First-principles data

Compound & Space group & Case & expt. & Theory & Remark & ΔE_f [eV per atom] \\
\hline
rhombohedral PbHg2Zn2Se5 & R3m, #160 & - & - & r2SCAN+rVV10 & - & -0.5 \\
orthorhombic HfFe2Sn3 & Cmmm, #65 & - & - & LAK & doubtful: it includes the strain energy of another functional's geometry & 0.5 \\
SnCd2S2Se & I4mm & - & - & MACE-MPA-0 (machine-learned potential) & - & -0.5 \\
trigonal Ca3STe2 & P-3m1, #164 & - & - & RPA@r2SCAN & - & -2.0 \\
orthorhombic Sc7Pd2Te2 & Imm2, #44 & - & - & WC & doubtful: it includes the strain energy of another functional's geometry & -0.8 \\
1T-tungsten diselenide & - & - & WSe2 (P63/mmc): formation enthalpy -185.5 kJ/mol (powder, 298.15 K, fluorine combustion calorimetry) & PET-OMAD-S (machine-learned potential) & doubtful: it includes the strain energy of another functional's geometry & -0.3 \\
orthorhombic AgBi2Sb & Pmmm, #47 & - & - & DFT (LDA) & - & 0.2 \\
tetragonal Al2RuCu2 & I4/mmm, #139 & - & - & MACE-MPA-0 (machine-learned potential) & - & -0.5 \\
HfTi2Se6 & P-31m & P-31m order with 33% unlike pairs & - & HSE06+D3(BJ) & doubtful: it includes the strain energy of another functional's geometry & -1.3 \\
trigonal Ni6PtGe4 & P3m1, #156 & - & - & DFT-PBEsol & - & -0.3 \\
trigonal In5Ga3Se7S & P3m1, #156 & - & - & rev-vdW-DF2 & - & -0.5 \\
cubic MgCoAl4O8 & F-43m, #216 & - & - & DFT-r2SCAN & - & -3.0 \\
tetragonal Zn4Bi2O & I4/mmm, #139 & - & - & DFT-PBEsol & - & -0.1 \\
Ti3Te4 & R-3 & - & - & DFT-r2SCAN & - & -0.8 \\
hexagonal dicobalt silicide & P63/mmc, #194 & - & Co2Si (Co2Si type, orthorhombic, Pnma): formation enthalpy -0.399 eV/atom & SCAN & doubtful: it includes the strain energy of another functional's geometry & -0.3 \\
trigonal Cd6Hg2Se5Te3 & P3m1, #156 & - & - & DFT-PBEsol & - & -0.4 \\